## SnGe3Te4 in Pm, neutral Te-on-Ge antisite (site 2 of 3), 32-atom cell, from the pure elements
r2SCAN+rVV10 results
defect formation enthalpy ΔHf: 0.97 eV

## Ge3Si2 in I-4m2, neutral Si vacancy (site 2 of 2), 30-atom cell, Si-rich
GGA-PBEsol results
defect formation enthalpy ΔHf: 2.64 eV

## rhombohedral intermetallic Ca₂Pd₃Sn₂ in R3m, neutral Sn monovacancy (11-fold site), pure-element reservoirs, 28-atom supercell
r²SCAN results
remark: doubtful: it includes the strain energy of another functional's geometry
defect formation enthalpy ΔHf: 1.35 eV

## tetragonal intermetallic Sc₂HfZr₄Ti in P4/mmm, neutral Ti-on-Sc antisite defect (next to 4 Ti and 8 Zr), pure-element reservoirs, 32-atom supercell
SevenNet-0 (machine-learned potential) results
defect formation enthalpy ΔHf: 0.19 eV

## monoclinic intermetallic PdAgCu₄Sn₂ in Pm, neutral Sn-on-Pd antisite defect, pure-element reservoirs, 32-atom supercell
r²SCAN results
defect formation enthalpy ΔHf: 2.29 eV

## trigonal intermetallic RhCu₂Al₃ in P3̄m1, neutral N at an interstitial site, pure-element reservoirs, 36-atom supercell
SCAN+rVV10 results
remark: doubtful: it includes the strain energy of another functional's geometry
defect formation enthalpy ΔHf: 0.81 eV

## HfGe3Si2N8 in R3m, neutral Ge vacancy, 28-atom cell, from the pure elements
LDA results
remark: doubtful: it includes the strain energy of another functional's geometry
defect formation enthalpy ΔHf: 4.45 eV

## tetragonal intermetallic SrZn₃Ga in I4mm, neutral O at an interstitial site, pure-element reservoirs, 25-atom supercell
GGA-PBEsol results
defect formation enthalpy ΔHf: -2.90 eV

## hexagonal MnHgSe₂ (manganese mercury selenide) in P6₃/mmc, neutral Se monovacancy, pure-element reservoirs, 32-atom supercell
GGA-PBEsol results
defect formation enthalpy ΔHf: 1.92 eV

## tetragonal intermetallic SrPtNiGa₂ in P4/nmm, neutral Ni monovacancy, pure-element reservoirs, 30-atom supercell
r²SCAN results
defect formation enthalpy ΔHf: 0.48 eV

## monoclinic GaAl₂Sb₃ (gallium aluminum antimonide) in P2, neutral Ga-on-Sb antisite defect (next to 3 Al and 1 Ga), pure-element reservoirs, 24-atom supercell
HSE results
remark: doubtful: it includes the strain energy of another functional's geometry
defect formation enthalpy ΔHf: 2.27 eV

## trigonal Pb₂SnS₂Te in P3̄m1, neutral Te-on-S antisite defect, pure-element reservoirs, 24-atom supercell
MACE-MPA-0 (machine-learned potential) results
defect formation enthalpy ΔHf: 0.35 eV

## zirconium tritelluride, neutral Te monovacancy (next to 4 Zr) in a sheet, tellurium-rich, 32 atoms/cell
r²SCAN results
defect formation enthalpy ΔHf: 1.75 eV

## triclinic RaGa₂SiSe₆ in P1, neutral H at an interstitial site, pure-element reservoirs, 30-atom supercell
r2SCAN+D4 results
remark: doubtful: it includes the strain energy of another functional's geometry
defect formation enthalpy ΔHf: 2.15 eV

## orthorhombic Rb₂Li₄SbBi in Pmm2, neutral Rb self-interstitial, pure-element reservoirs, 32-atom supercell
BEEF-vdW results
remark: doubtful: it includes the strain energy of another functional's geometry
defect formation enthalpy ΔHf: 1.83 eV

## trigonal intermetallic LaPdHg in P31m, neutral Hg-on-Pd antisite defect (next to 6 Hg and 3 La), pure-element reservoirs, 27-atom supercell
mBEEF results
remark: doubtful: it includes the strain energy of another functional's geometry
defect formation enthalpy ΔHf: 0.63 eV

## ScMoO4F in C2/m, neutral O vacancy (site 2 of 3), 28-atom cell, from the pure elements
HSE results
defect formation enthalpy ΔHf: 5.22 eV

## tetragonal intermetallic CaZn₄Al₂ in I4/mmm, neutral Zn monovacancy, pure-element reservoirs, 28-atom supercell
GGA-PBEsol results
defect formation enthalpy ΔHf: 0.25 eV

## Sb₃AsS₆, neutral As-on-Sb antisite defect (3-fold site) in a sheet, pure-element reservoirs, 40-atom supercell
PET-OMat-S (machine-learned potential) results
defect formation enthalpy ΔHf: 0.26 eV

## tetragonal intermetallic Ba₂Au₃Zn₄Al in P4̄m2, neutral Al monovacancy, pure-element reservoirs, 40-atom supercell
r²SCAN results
defect formation enthalpy ΔHf: 0.79 eV

## Y5HfN6 in C2/m, neutral Y vacancy (site 3 of 3), 36-atom cell, from the pure elements
OFR2 results
remark: doubtful: it includes the strain energy of another functional's geometry
defect formation enthalpy ΔHf: 5.41 eV

## cubic MgRuCoGe (magnesium ruthenium cobalt germanide) in F4̄3m, neutral Ge-on-Ru antisite defect, pure-element reservoirs, 32-atom supercell
r²SCAN results
defect formation enthalpy ΔHf: 1.70 eV

## tetragonal intermetallic ZrCd in P4/nmm, neutral Cd-on-Zr antisite defect, cadmium-rich, 36 atoms/cell
HSE results
remark: doubtful: it includes the strain energy of another functional's geometry
defect formation enthalpy ΔHf: -0.03 eV

## 2H-chromium disulfide, neutral Cr monovacancy, chromium-rich, 24 atoms/cell
TPSS results
remark: doubtful: it includes the strain energy of another functional's geometry
defect formation enthalpy ΔHf: 5.03 eV

## monoclinic MgCd₃Sn₂O₆ (magnesium cadmium tin oxide) in Pm, neutral Cd-on-Sn antisite defect (site 2 of 2), pure-element reservoirs, 24-atom supercell
rVV10 results
remark: doubtful: it relaxed to a cell whose proportions differ from the given one's by over 8%
defect formation enthalpy ΔHf: 1.32 eV

## trigonal Zr₈Ge₂C₃N₃ in P3̄m1, neutral C-on-N antisite defect (site 2 of 2), pure-element reservoirs, 48-atom supercell
BEEF-vdW results
remark: doubtful: it includes the strain energy of another functional's geometry
defect formation enthalpy ΔHf: 1.04 eV

## rhombohedral Hf₆NO in R3̄, neutral Hf monovacancy, pure-element reservoirs, 32-atom supercell
GGA-PBEsol results
defect formation enthalpy ΔHf: 3.56 eV

## trigonal ZrRuI₆ (zirconium ruthenium iodide) in P31m, neutral Ru self-interstitial, pure-element reservoirs, 24-atom supercell
vdW-DF-cx results
defect formation enthalpy ΔHf: 2.97 eV

## orthorhombic In₄Se₃S in Pmm2, neutral Li at an interstitial site, pure-element reservoirs, 32-atom supercell
PET-OMAD-S+D3(BJ) (machine-learned potential) results
defect formation enthalpy ΔHf: -1.22 eV

## Hf5Cu3 in P4/mmm, neutral Hf-on-Cu antisite (13-fold site), 32-atom cell, Hf-rich
r²SCAN results
defect formation enthalpy ΔHf: 1.34 eV

## orthorhombic intermetallic Ti₂Zn₃Al₃ in Pmmm, neutral Zn monovacancy (next to 6 Al, 4 Ti and 2 Zn), pure-element reservoirs, 32-atom supercell
r²SCAN results
defect formation enthalpy ΔHf: 1.93 eV

## monoclinic Hg₅SSeTe₃ in Cm, neutral S-on-Te antisite defect (site 2 of 3), pure-element reservoirs, 30-atom supercell
GGA-PBEsol results
defect formation enthalpy ΔHf: -0.02 eV